Calculated properties

crystal	case	method	remark	result
a 4-atom Pd cluster on θ-TaN(0001), with a full layer of NH in the places of the next N	lowest form found, unreacted with the surface	r2SCAN+rVV10	this method missed its lab check; the program warned about an electronic state; the slab's magnetism may be an artefact; this method wrongly makes the bulk metal magnetic; an idealized termination	energy per atom relative to the bulk metal 2.07 eV
a 6-atom Nb cluster on bare Si(100), with buckled dimers (p(2×2))	lowest form found, unreacted with the surface	r2SCAN+rVV10	this method missed its lab check; an atom lies within the surface; rests on an intact structure that is metastable against reacting with the surface; the program warned about an electronic state; the flat form isn't level	energy per atom relative to the bulk metal 0.61 eV; binding energy per atom against free atoms (positive if bound) 6.15 eV; energy to split into adsorbed clusters of 4 and 2 atoms 0.59 eV; energy to split into adsorbed clusters of 3 and 3 atoms 1.26 eV
clean m-WO3(001) surface with an adsorbed Co_6 cluster	most stable configuration found, no reaction with the surface	r2SCAN+rVV10	this method missed its lab check; an atom lies within the surface; the reference is hcp Co, though this method puts fcc lower	energy per atom relative to the bulk metal 1.32 eV
a 5-atom Re cluster on monolayer MoTe2	lowest form found, unreacted with the surface	r2SCAN+rVV10	this method missed its lab check; rests on an intact structure that is metastable against reacting with the surface; the program warned about an electronic state	energy per atom relative to the bulk metal 3.62 eV; binding energy per atom against free atoms (positive if bound) 4.34 eV; energy to split into adsorbed clusters of 3 and 2 atoms 5.43 eV
a 5-atom Pd cluster on monolayer 1T-SnS2	lowest form found, unreacted with the surface	r2SCAN+rVV10	this method missed its lab check; rests on an intact structure that is metastable against reacting with the surface; this method wrongly makes the bulk metal magnetic; the flat form isn't level	energy per atom relative to the bulk metal 1.09 eV
clean m-ZrO2(-111) surface with an adsorbed W_4 cluster	most stable configuration found, no reaction with the surface	rev-vdW-DF2	the same calculation in r2SCAN+rVV10 missed its lab check	energy per atom relative to the bulk metal 3.02 eV; binding energy per atom against free atoms (positive if bound) 5.71 eV
a 4-atom Zn cluster on bare β-Si3N4(0001)	lowest form found, unreacted with the surface	r2SCAN+rVV10	this method missed its lab check; the surface is metastable, as it has a lower form	energy per atom relative to the bulk metal -0.36 eV; binding energy per atom against free atoms (positive if bound) 2.05 eV; energy to split into adsorbed clusters of 2 and 2 atoms 0.87 eV
a 3-atom Rh cluster on hydroxylated monoclinic HfO2(-111), with 2.3 terminal OH and 2.3 bridging OH per nm²	lowest form found, unreacted with the surface	rev-vdW-DF2	the same calculation in r2SCAN+rVV10 missed its lab check; rests on an intact structure that is metastable against reacting with the surface	energy per atom relative to the bulk metal 2.70 eV; binding energy per atom against free atoms (positive if bound) 3.41 eV
a 3-atom Ni cluster on α-cristobalite SiO2(101) with 2.4 OSiMe3 and 2.4 OH per nm²	lowest form found, unreacted with the surface	r2SCAN+rVV10	this method missed its lab check; an atom lies within the surface; rests on an intact structure that is metastable against reacting with the surface	energy per atom relative to the bulk metal 2.50 eV; binding energy per atom against free atoms (positive if bound) 2.35 eV
adsorbed molybdenum cluster of 5 atoms on clean IrO2(110)	most stable configuration found, no reaction with the surface	DFT (PBEsol)	the same calculation in r2SCAN+rVV10 missed its lab check; rests on an intact structure that is metastable against reacting with the surface; the thin slab distorts	energy per atom relative to the bulk metal 0.87 eV; binding energy per atom against free atoms (positive if bound) 6.25 eV; energy to split into adsorbed clusters of 3 and 2 atoms 0.07 eV